chalcopyrite MgGeAs₂ / r2SCAN+rVV10 / net moment: 0.00 μB per atom
monoclinic GeSi₄H₂Br in C2/m, no. 12 / r2SCAN+rVV10 / net moment: 0.00 μB per atom
hexagonal Sn₃V₂Zr₃N in P6₃/mcm, no. 193 / r²SCAN / net moment: 0.00 μB per atom
orthorhombic LiSbO₃ in Pnna, no. 52 / r2SCAN+rVV10 / net moment: 0.00 μB per atom
monoclinic Hf₈SrC₂N₈ in P2/m, no. 10 / r²SCAN / net moment: 0.00 μB per atom
AlZrTaO6 in P321 / r²SCAN / net moment: 0.00 μB per atom
orthorhombic Ti₂MnO₆ in Cmmm, no. 65 / r²SCAN / net moment: 0.00 μB per atom
trigonal Zn₂MgN₂ in P3̄m1, no. 164 / r2SCANh / net moment: 0.00 μB per atom
tetragonal Al₈ZnPt₄Ni₆Ti in I4/mmm, no. 139 / r²SCAN / net moment: 0.00 μB per atom
Mg27PtSe26 in F-43m / HSEsol / net moment: 0.00 μB per atom
tetragonal GaNaGeSe₄ in I4̄, no. 82 / r2SCAN+rVV10 / net moment: 0.00 μB per atom
monoclinic Ga₂Si₂O₇ in C2/m, no. 12 / HSE / net moment: 0.00 μB per atom